Calculated properties

Within r²SCAN-D4/SMD//B3LYP-D4 with no outer waters, the formation of [As(C4H3O6)(OH)3]⁻ and H2O from [AsO2(OH)2]⁻ and C4H6O6 in aqueous media (ligand, in any protonation state: L-tartrate) (remark: not checked against measurements, and ωB97M-V/SMD's mean absolute error on binding constants is 8.1 log units) is found to have a log10 of the equilibrium constant at 25 °C of 5.9.